Calculations on CH2NH on Mo/N-terminated β-Mo2N(001) with r2SCAN+rVV10//rev-vdW-DF2 (remark: the same calculation in rev-vdW-DF2 missed its lab check on binding energies) yield a harmonic Gibbs free energy of adsorption at 10 Pa and 200 °C of -1.41 eV, a harmonic Gibbs free energy of adsorption at 10 Pa and 300 °C of -1.13 eV and a harmonic Gibbs free energy of adsorption at 10 Pa and 400 °C of -0.86 eV. With RPBE//rev-vdW-DF2, we obtain for BH2OC(CH3)(CHC(CH3)(O)) on Ru(10-11) (remark: the same calculation in rev-vdW-DF2 missed its lab check on binding energies; some starts fell apart, so it may be short-lived) a harmonic Gibbs free energy of adsorption at 10 Pa and 200 °C of 0.48 eV, a harmonic Gibbs free energy of adsorption at 10 Pa and 300 °C of 0.78 eV and a harmonic Gibbs free energy of adsorption at 10 Pa and 400 °C of 1.08 eV. With optB88-vdW//rev-vdW-DF2, we obtain for PF3 on Rh(211) (remark: the same calculation in rev-vdW-DF2 missed its lab check on binding energies) a harmonic Gibbs free energy of adsorption at 10 Pa and 200 °C of -0.59 eV, a harmonic Gibbs free energy of adsorption at 10 Pa and 300 °C of -0.34 eV and a harmonic Gibbs free energy of adsorption at 10 Pa and 400 °C of -0.10 eV. With rev-vdW-DF2, we obtain for SiHF3 adsorbed at the Si-terminated (011) face of MnP-structured RhSi, with axes b < a < c (remark: this method missed its lab check on binding energies) a harmonic Gibbs free energy of adsorption at 10 Pa and 200 °C of 0.85 eV, a harmonic Gibbs free energy of adsorption at 10 Pa and 300 °C of 1.06 eV and a harmonic Gibbs free energy of adsorption at 10 Pa and 400 °C of 1.27 eV. With r2SCAN+rVV10//rev-vdW-DF2, we obtain for MoOCl on Si-terminated tetragonal MoSi2(112) (remark: the same calculation in rev-vdW-DF2 missed its lab check on binding energies) a harmonic Gibbs free energy of adsorption at 10 Pa and 200 °C of -4.28 eV, a harmonic Gibbs free energy of adsorption at 10 Pa and 300 °C of -3.98 eV and a harmonic Gibbs free energy of adsorption at 10 Pa and 400 °C of -3.69 eV. Calculations on Ti(CH3)2Cp2 adsorbed on Si-terminated C49-TiSi2(021) (axes a < c < b) with optB88-vdW//rev-vdW-DF2 (remark: the same calculation in rev-vdW-DF2 missed its lab check on binding energies) yield a harmonic Gibbs free energy of adsorption at 10 Pa and 200 °C of 0.12 eV, a harmonic Gibbs free energy of adsorption at 10 Pa and 300 °C of 0.40 eV and a harmonic Gibbs free energy of adsorption at 10 Pa and 400 °C of 0.69 eV. Calculations on HCHO* on Si-terminated PtSi(011) (setting with b < a < c) with optB88-vdW//rev-vdW-DF2 (remark: the same calculation in rev-vdW-DF2 missed its lab check on binding energies) yield a harmonic Gibbs free energy of adsorption at 10 Pa and 200 °C of -0.68 eV, a harmonic Gibbs free energy of adsorption at 10 Pa and 300 °C of -0.42 eV and a harmonic Gibbs free energy of adsorption at 10 Pa and 400 °C of -0.16 eV. Calculations on CO2_ad on N-term. ε-TaN(10-11) with optB88-vdW//rev-vdW-DF2 (remark: the same calculation in rev-vdW-DF2 missed its lab check on binding energies) yield a harmonic Gibbs free energy of adsorption at 10 Pa and 200 °C of -1.40 eV, a harmonic Gibbs free energy of adsorption at 10 Pa and 300 °C of -1.14 eV and a harmonic Gibbs free energy of adsorption at 10 Pa and 400 °C of -0.89 eV. Calculations on I2* on Si-terminated IrSi(011) (setting with b < a < c) with optB88-vdW//rev-vdW-DF2 (remark: the same calculation in rev-vdW-DF2 missed its lab check on binding energies; some starts fell apart, so it may be short-lived) yield a harmonic Gibbs free energy of adsorption at 10 Pa and 200 °C of 0.06 eV, a harmonic Gibbs free energy of adsorption at 10 Pa and 300 °C of 0.29 eV and a harmonic Gibbs free energy of adsorption at 10 Pa and 400 °C of 0.52 eV. Calculations on HN(CH3)2 adsorbed on the (10-12) facet of NbSi2 with Si as the terminating layer with RPBE//rev-vdW-DF2 (remark: the same calculation in rev-vdW-DF2 missed its lab check on binding energies) yield a harmonic Gibbs free energy of adsorption at 10 Pa and 200 °C of 0.82 eV, a harmonic Gibbs free energy of adsorption at 10 Pa and 300 °C of 1.06 eV and a harmonic Gibbs free energy of adsorption at 10 Pa and 400 °C of 1.31 eV. Calculations on SiF2 on Ir(211) with optB88-vdW//rev-vdW-DF2 (remark: the same calculation in rev-vdW-DF2 missed its lab check on binding energies) yield a harmonic Gibbs free energy of adsorption at 10 Pa and 200 °C of -2.02 eV, a harmonic Gibbs free energy of adsorption at 10 Pa and 300 °C of -1.77 eV and a harmonic Gibbs free energy of adsorption at 10 Pa and 400 °C of -1.52 eV. Calculations on SiH2F2 on Mo(110) with r2SCAN+rVV10//rev-vdW-DF2 (remark: the same calculation in rev-vdW-DF2 missed its lab check on binding energies; some starts fell apart, so it may be short-lived) yield a harmonic Gibbs free energy of adsorption at 10 Pa and 200 °C of -1.22 eV, a harmonic Gibbs free energy of adsorption at 10 Pa and 300 °C of -0.97 eV and a harmonic Gibbs free energy of adsorption at 10 Pa and 400 °C of -0.72 eV. With optB88-vdW//rev-vdW-DF2, we obtain for C2H4 on Ni(111) (remark: the same calculation in rev-vdW-DF2 missed its lab check on binding energies) a harmonic Gibbs free energy of adsorption at 10 Pa and 200 °C of 0.17 eV, a harmonic Gibbs free energy of adsorption at 10 Pa and 300 °C of 0.41 eV and a harmonic Gibbs free energy of adsorption at 10 Pa and 400 °C of 0.65 eV. Calculations on AlCl3 adsorbed on the (110) facet of Al3Ti with Al as the terminating layer with RPBE//rev-vdW-DF2 (remark: the same calculation in rev-vdW-DF2 missed its lab check on binding energies) yield a harmonic Gibbs free energy of adsorption at 10 Pa and 200 °C of 0.03 eV, a harmonic Gibbs free energy of adsorption at 10 Pa and 300 °C of 0.28 eV and a harmonic Gibbs free energy of adsorption at 10 Pa and 400 °C of 0.53 eV. Calculations on Al(C2H5)2I adsorbed on the (110) facet of Al3Ta with Al as the terminating layer with r2SCAN+rVV10//rev-vdW-DF2 (remark: the same calculation in rev-vdW-DF2 missed its lab check on binding energies; some starts fell apart, so it may be short-lived) yield a harmonic Gibbs free energy of adsorption at 10 Pa and 200 °C of -0.50 eV, a harmonic Gibbs free energy of adsorption at 10 Pa and 300 °C of -0.21 eV and a harmonic Gibbs free energy of adsorption at 10 Pa and 400 °C of 0.08 eV. With RPBE//rev-vdW-DF2, we obtain for WOF on Si-terminated tetragonal WSi2(112) (remark: the same calculation in rev-vdW-DF2 missed its lab check on binding energies) a harmonic Gibbs free energy of adsorption at 10 Pa and 200 °C of -3.44 eV, a harmonic Gibbs free energy of adsorption at 10 Pa and 300 °C of -3.14 eV and a harmonic Gibbs free energy of adsorption at 10 Pa and 400 °C of -2.85 eV. Calculations on Si2H6 adsorbed on the (111) facet of NiSi2 with Si as the terminating layer with optB88-vdW//rev-vdW-DF2 (remark: the same calculation in rev-vdW-DF2 missed its lab check on binding energies) yield a harmonic Gibbs free energy of adsorption at 10 Pa and 200 °C of 0.65 eV, a harmonic Gibbs free energy of adsorption at 10 Pa and 300 °C of 0.87 eV and a harmonic Gibbs free energy of adsorption at 10 Pa and 400 °C of 1.08 eV. With rev-vdW-DF2, we obtain for adsorbed CH3 on Hf/N-terminated HfN(100) (remark: this method missed its lab check on binding energies; the program warned about an electronic state) a harmonic Gibbs free energy of adsorption at 10 Pa and 200 °C of -1.36 eV, a harmonic Gibbs free energy of adsorption at 10 Pa and 300 °C of -1.14 eV and a harmonic Gibbs free energy of adsorption at 10 Pa and 400 °C of -0.92 eV. With rev-vdW-DF2, we obtain for AlClI2 adsorbed on an aluminum-terminated γ-TiAl(110) slab (remark: this method missed its lab check on binding energies) a harmonic Gibbs free energy of adsorption at 10 Pa and 200 °C of -0.86 eV, a harmonic Gibbs free energy of adsorption at 10 Pa and 300 °C of -0.59 eV and a harmonic Gibbs free energy of adsorption at 10 Pa and 400 °C of -0.32 eV. Calculations on cyclo[C(CH2CH3)CH2CH2CH2CH] adsorbed on Ni-terminated δ-Ni2Si(100) (axes b < a < c) with optB88-vdW//rev-vdW-DF2 (remark: the same calculation in rev-vdW-DF2 missed its lab check on binding energies) yield a harmonic Gibbs free energy of adsorption at 10 Pa and 200 °C of -0.26 eV, a harmonic Gibbs free energy of adsorption at 10 Pa and 300 °C of 0.03 eV and a harmonic Gibbs free energy of adsorption at 10 Pa and 400 °C of 0.32 eV. With optB88-vdW//rev-vdW-DF2, we obtain for SiCl2(CH3)2 on Cu(111) (remark: the same calculation in rev-vdW-DF2 missed its lab check on binding energies) a harmonic Gibbs free energy of adsorption at 10 Pa and 200 °C of 0.65 eV, a harmonic Gibbs free energy of adsorption at 10 Pa and 300 °C of 0.89 eV and a harmonic Gibbs free energy of adsorption at 10 Pa and 400 °C of 1.12 eV. With r2SCAN+rVV10//rev-vdW-DF2, we obtain for adsorbed C2H2 on N/Ti-terminated TiN(100) (remark: the same calculation in rev-vdW-DF2 missed its lab check on binding energies) a harmonic Gibbs free energy of adsorption at 10 Pa and 200 °C of 0.37 eV, a harmonic Gibbs free energy of adsorption at 10 Pa and 300 °C of 0.62 eV and a harmonic Gibbs free energy of adsorption at 10 Pa and 400 °C of 0.87 eV. With r2SCAN+rVV10//rev-vdW-DF2, we obtain for RuF3 adsorbed on the (100) facet of RuAl with Al as the terminating layer (remark: the same calculation in rev-vdW-DF2 missed its lab check on binding energies; some starts fell apart, so it may be short-lived) a harmonic Gibbs free energy of adsorption at 10 Pa and 200 °C of -4.78 eV, a harmonic Gibbs free energy of adsorption at 10 Pa and 300 °C of -4.47 eV and a harmonic Gibbs free energy of adsorption at 10 Pa and 400 °C of -4.17 eV. Calculations on adsorbed AlClI2 on Al/Ir-terminated IrAl(110) with optB88-vdW//rev-vdW-DF2 (remark: the same calculation in rev-vdW-DF2 missed its lab check on binding energies) yield a harmonic Gibbs free energy of adsorption at 10 Pa and 200 °C of -1.77 eV, a harmonic Gibbs free energy of adsorption at 10 Pa and 300 °C of -1.50 eV and a harmonic Gibbs free energy of adsorption at 10 Pa and 400 °C of -1.23 eV.